bare C54-TiSi2(001), recoil ejection of Ti from the surface, θ = 0° kick along the outward normal to Ti, 7.239 eV, anchored by 2 Ti-Ti and 8 Ti-Si bonds, 0.07 Å below the highest atom, 1.57 nm² cell, 0 K, single trajectory / r²SCAN molecular dynamics / increase in potential energy at t = 103.02 fs: 6.02 eV / increase in potential energy at t = 130.84 fs: 6.11 eV
3C-SiC:V (F-43m, [V] = 1.5×10²¹ cm⁻³, 3.12% of C sites), ordered array of charge-neutral dopants, undoped r2SCAN cell parameters, dopant point group 3m / r2SCAN (remark: not checked against measurements) / average linear lattice strain if the cell were allowed to relax: 0.519 % / relative change in lattice parameter per unit dopant concentration: 3.43 Å³ / calculated ΔEg from dopant-induced strain only: 0.010 eV
polar orthorhombic (Pca21) HfO2 with Sr on 6.25% of the cation sites and compensating vacancies on 3.12% of the O sites, ε = 0% (biaxial), (111) film, Hf30Sr2O62 SQS supercell, uniform P reversal, spacer and polar layers trading places / r²SCAN+rVV10 / volume per cation site at the transition state: 33.74 Å³ / calculated band gap (at the transition state): 4.52 eV
a-InGaZnO (In:Ga:Zn = 1:4:1), Zn atom (neighbours O at 1.91, 1.96 and 2.04 Å; H at 1.72 Å; nearest metal Zn at 2.76 Å; 1.72 Å from the defect) at an O vacancy holding two H (charge 0; as two H on metals; the missing O was bonded to 1 In, 1 Ga and 2 Zn; nearest metals Zn at 1.9 Å, Zn at 2.0 Å, In at 2.2 Å, Ga at 2.3 Å and Ga at 3.6 Å) / LAK ΔSCF on r²SCAN geometries (remark: not checked against measurements; a learned potential made the glass; includes a lasting rearrangement of the glass) / ΔBE(Zn 2p) relative to the Zn mean in the defect-free film: 0.55 eV
In_Hf near the a-HfO2/a-InGaZn4O7 interface, interface 1, 2.6 Å into amorphous HfO2, O coordination 7, Fermi energy at the top of the a-InGaZn4O7 valence band, referenced to tetragonal In and hcp Hf / HISS (remark: one site in one model; a hybrid's energy for a metal is a doubtful reference; not checked against measurements) / defect formation energy in charge state +1: 5.88 eV / defect formation energy in charge state 0: 8.02 eV
zinc-blende ZnS (F-43m), point defect N_S, spin-polarized, total moment 1 μB at charge state +2 and 0 μB at charge state +1 / r2SCAN (remark: it has rearranged away from the named sites; one charge would lose its carrier to a band; such energies were too low in their lab check) / photon energy of vertical emission on electron capture at charge +2, if radiative: 2.11 eV / vertical valence-band-to-defect transition energy, initial charge +2: 0.60 eV
amorphous oxide of In and Ga in the atomic ratio 1:5, O atom (bonded to 1 In and 2 Ga; 3.48 Å from the defect) at interstitial H (charge +1; as a hydroxyl; nearest metals Ga at 2.5 Å, Ga at 2.6 Å, In at 2.8 Å, Ga at 2.8 Å and In at 2.9 Å) / LAK on r²SCAN geometries (remark: such values missed their lab check; a learned potential made the glass) / NQCC C_Q for ¹⁷O: 4.50 MHz
silanol-terminated SiO2 (α-cristobalite, (101) face) with 4.9 single ≡Si–OH sites per nm², O atom (in Cl2HOV; bonded to H and V; accepting an H bond from O) of the adsorbed product of the step O-VCl3* + H2O + H2O → O-VCl2(OH)* + HCl + H2O (earlier: VCl4 binds at O-H and loses Cl as HCl), at a coverage of 0.61/nm² / HSE06 ΔSCF on r²SCAN+rVV10 geometries (remark: not checked against measurements; the product may have lower forms) / O 1s binding energy shift relative to O bonded to 2 H in gas-phase H2O: -1.97 eV
orthorhombic Hf0.5Zr0.5O2 sandwiched between W(001) electrodes with 6.0 additional O atoms/nm², O atom (bonded to 1 Al at 1.84 Å, 2 Zr at 2.12 to 2.29 Å and 1 W at 2.31 Å; bonded to the added Al; 1.4 Å outside the electrode's outer plane that the polarization points towards) at Al on W's site (0.6 Å outside the electrode's outer plane that the polarization points towards) in a stack / PBEsol ΔSCF on r²SCAN geometries (remark: atoms' shifts narrowly missed their lab check; one small model of the interface; the stack has a lower, rebuilt form; the oxide's binding energies are probably too high) / O 1s core-electron binding energy (CEBE) from the Fermi level, with one-line calibration to experiment: 530.79 eV
gas-phase dissociative electron attachment e⁻ + ScCl2(NHtBu) → ScCl(NHtBu) + Cl⁻ / CCSD(T)//ωB97X-D3(BJ) (remark: not checked against measurements) / thermodynamic threshold (T = 0 K): 1.91 eV
perovskite (BaZrO3)_8 cell with La occupying 2 of the Ba positions and 1 more left vacant, most stable configuration found, stress-free, Pm symmetry, pseudocubic setting (a ≤ b ≤ c) / LDA (remark: the same calculation in PBEsol on the r2SCAN+rVV10 structure missed its lab check) / optical dielectric constant along the a axis: 4.89 / electronic dielectric constant ε∞ along b: 4.90 / ε∞ along c: 4.95
monoclinic HfO2 (P21/c), S on O's site next to interstitial H, on the O site with 3 Hf neighbours at a mean 2.08 Å, net spin 0 μB at charge +3 and 1 μB at charge +2 / HISS (remark: it has rearranged away from the named sites; a lower electronic state was found; one charge is never the lowest (negative U); such values missed their lab check) / photon energy of vertical emission on electron capture at charge +3, if radiative: 1.18 eV / vertical defect-to-conduction-band transition energy, initial charge +2: 6.40 eV
OH-terminated amorphous InGaZnO4 (6.9 OH nm⁻²), C atom (bonded to 3 H and N; one of 8 alike) of intact adsorbed Zr(NMe2)4, at a coverage of 0.86/nm² / r²SCAN ΔSCF on r²SCAN+rVV10 geometries (remark: not checked against measurements; one small patch, and a learned potential made the glass; the surface is metastable, as it has a lower form; at best metastable, as a reacted form is lower) / C 1s core-level shift (CLS) vs. gas-phase Zr(NMe2)4 C bonded to 3 H and N, mean of 8 alike atoms: -0.34 eV / initial-state part of the C 1s shift (relative to C bonded to 3 H and N in gaseous Zr(NMe2)4, a mean over 8 such atoms): 0.48 eV / ΔEFS(C 1s) relative to C bonded to 3 H and N in gaseous Zr(NMe2)4, averaged over 8 such atoms: -0.82 eV
Ga2O3 in the amorphous phase, Ga atom (bonded to 4 O; 3.43 Å from the defect) (the higher in coupling of 2 such) at an O vacancy with one H 2.4 Å away (charge -1; as H on metal; the missing O was bonded to 4 Ga; the metals nearest to the vacant site are Ga at 1.2 Å, Ga at 1.5 Å, Ga at 3.2 Å, Ga at 3.4 Å and Ga at 3.4 Å) / HSE06 on r²SCAN geometries (remark: such values missed their lab check; a learned potential made the glass; metals trap two of the electrons) / ⁷¹Ga NMR quadrupolar coupling parameter C_Q: 10.0 MHz
HfZrO4 (Pc), S on O's site, polar orthorhombic phase, Hf and Zr in alternate (001) planes, charge +1, spin 1/2, on the O site with 2 Hf and 1 Zr at a mean 2.11 Å, about C1 symmetry, nucleus: Zr with 6 O at 2.03 to 2.35 Å and 1 S at 2.50 Å, 2.5 Å from the atom with the most spin / DD-PBE0 on HSE06 geometries (remark: this charge is never the stable one; the isotropic part is numerically unsure by about 3 MHz; the isotropic part lacks core polarization) / isotropic component of the ⁹¹Zr hyperfine tensor: 7.18 MHz
pre-reactive complex in the gas-phase reaction of MoI4 with CH3CH(CH3)OH forming Mo(CH3CH(CH3)O)I3 and HI, spin multiplicity 3 / ωB97X-D3(BJ) / r(Mo–I) of the scissile bond: 2.58 Å / Mo-I Mayer bond order (bond broken by the reaction): 1.12 / r(H–O) of the scissile bond: 0.97 Å / H-O Mayer bond order (bond broken by the reaction): 0.93 / Mo–O separation for the bond created by the reaction: 2.25 Å / Mo-O Mayer bond order (bond formed by the reaction): 0.24
In2O3 in the amorphous phase, In atom (bonded to 5 O and 1 H; to 5 O without the defect; 2.02 Å from the defect) at interstitial H (charge -1; as H on metal; nearest metals In at 1.8 Å, In at 2.0 Å, In at 2.9 Å, In at 3.1 Å and In at 3.1 Å) / LAK on r²SCAN geometries (remark: such values missed their lab check, which had only other elements; a learned potential made the glass; usually not the lowest form at this charge; includes a lasting rearrangement of the glass) / ¹¹⁵In quadrupolar coupling constant C_Q: 221 MHz
SiCl2CH3 on the Co/Si-terminated (110) surface of CoSi2 / rev-vdW-DF2 / shortest adsorbate-to-substrate Si–Co bond distance: 2.23 Å / d_C–H of the adsorbed species: 1.10 Å / d_C–Si of the adsorbed species: 1.87 Å / longest Si-Cl bond length in the adsorbate: 2.17 Å
N2H4 adsorbed on Rh(111) precovered with 2.5 Me-amd per nm², 1.57 nm² cell, Me-amd: N,N'-dimethylacetamidinate / RPBE//rev-vdW-DF2 (remark: the same calculation in rev-vdW-DF2 missed its lab check on clean surfaces) / adsorbate binding energy (negative = attractive): -0.15 eV
the gas-phase abstraction Al(CH3)2Cl + O → Al(CH2)(CH3)Cl + OH / r²SCAN-D4//ωB97X-D3(BJ) / enthalpy change of the reaction at 298 K: -38.0 kJ mol⁻¹
Ti(CH3)F3···In(CH3)2F product complex formed by gas-phase ligand exchange between TiF4 and In(CH3)3, singlet spin state / PW6B95-D3(BJ)//ωB97X-D3(BJ) (remark: not checked against measurements) / ΔH(298 K) relative to separated reactants: -63.4 kJ mol⁻¹
Si-Si cleavage reaction between F⁻(aq) and the SiH2(SiH3)-SiH3 cluster model of silicon, 2 additional explicit H₂O, etchant at 1 mol L⁻¹, associative reaction path / PBE0-D3(BJ)/SMD//B3LYP-D4 (remark: this method missed its lab check; the change with temperature is unreliable; rough, as its top isn't a saddle) / log10 of the Eyring rate constant per bond (s⁻¹) at 80 °C and 1 M etchant: -2.3
Sn-doped SrZrO3 perovskite (2 Sn replacing Zr per 8 f.u.), monodomain at 0 K and constant strain, one unstressed quasi-random configuration, SG P21/m, pseudocubic lattice parameters a ≤ b ≤ c / PBEsol (remark: the same calculation in r2SCAN+rVV10 missed its lab check) / ⟨εs⟩: 29.6 / εa(0): 32.9 / zero-frequency dielectric constant for E ∥ b: 27.9 / static relative permittivity along the c axis: 28.0
reaction Ru(cymene)(chd)* → Ru(cyclo[CH2CHCHCHCHCH])(cymene)* + H* on Ru(0001) precovered with 7.5 O per nm², 1.59 nm² cell, chd: 1,3-cyclohexadiene, cymene: p-cymene / optB88-vdW//rev-vdW-DF2 (remark: the same calculation in rev-vdW-DF2 missed its lab check on clean surfaces' barriers; includes a transfer of charge that depends on the cell, and is probably overstated) / Ea from the adsorbed reactant: 0.71 eV